Computed values

| formula | space group | case | theory | remark | result |
|---|---|---|---|---|---|
| Rb₂NaAgTiSe₄ | C222 | at 2 GPa | r2SCAN meta-GGA | - | lowest ω_opt(Γ) (< 0 if imaginary) 16.42 cm^-1; mean electronic dielectric constant ε_∞ 4.493; directionally averaged long-wavelength refractive index 2.120 |
| RbK₂H₂F | I4/mmm | - | PET-MAD-S 1.6 (machine-learned potential) | - | lowest ω_opt(Γ) (< 0 if imaginary) 63.81 cm^-1 |
| Ca₃CdO₄ | Pmmm | -1% biaxial strain in the (001) plane | GGA-PBEsol | without LO-TO splitting | ω_max(Γ) 457 cm^-1 |
| Zr₂TaNbO₈F₂ | P2 | +0.75% biaxial strain in the (001) plane | r2SCAN meta-GGA | - | lowest ω_opt(Γ) (< 0 if imaginary) 99.89 cm^-1 |
| Sr₂CaZn₂P₄ | C2/m | - | r2SCAN50 | doubtful: it includes the strain energy of another functional's geometry | mixing enthalpy with respect to C2/m Sr₃Zn₂P₄ and C2/m Ca₃Zn₂P₄ -13.17 meV atom⁻¹ |
| WGeSi | P4/mmm | - | GGA-PBEsol | - | bulk modulus B_0 211 GPa |
| BaVN₃ | Cmcm | at 4 GPa | N12 | - | D(E) averaged from about 0.2 eV below to about 0.2 eV above E_F 0.245 states/eV per atom |
| Be₂CdSe₃ | Cc | - | MACE-MPA-0 (machine-learned potential) | - | Debye temperature from elastic constants 301.8 K |
| Z-phase TaCrN | P4/nmm | - | OFR2 | - | D(E) averaged from about 0.2 eV below to about 0.2 eV above E_F 0.354 states/eV per atom |
| AuAgSn₄ | P2/m | - | GGA-PBEsol | without LO-TO splitting | ω_max(Γ) 143 cm^-1 |
| VIr2Ni2 | C2/m | - | HSE06 hybrid DFT | - | calculated energy gap 0.00 eV |
| AgAl₂AsSe₂ | I4̄m2 | - | optB88-vdW | without LO-TO splitting | ω_max(Γ) 394 cm^-1 |
| Ba₂CaSbBr₂Cl | P4/mmm | - | HISS | - | bulk modulus B_0 27 GPa |
| Pb₃Sn₃Se₂Te₄ | C2/m | -1.5% biaxial strain in the (010) plane | r2SCAN0 | - | calculated energy gap 1.02 eV |
| BaPdSn | P6₃/mmc | on the lattice of BaCuSn | GGA-PBEsol | - | D(E) averaged from about 0.2 eV below to about 0.2 eV above E_F 0.957 states/eV per atom; ħω_p (directional average) 4.388 eV; basal-plane Drude plasma energy ħω_p 5.124 eV; Drude ħω_p (c-axis component) 2.294 eV; direction-averaged ρλ 14.26 10⁻¹⁶ Ω m²; in-plane ρλ product 11.68 10⁻¹⁶ Ω m² |
| Li3F2Cl | P-3m1 | - | GGA-PBEsol | - | heat of formation -2.50 eV atom⁻¹ |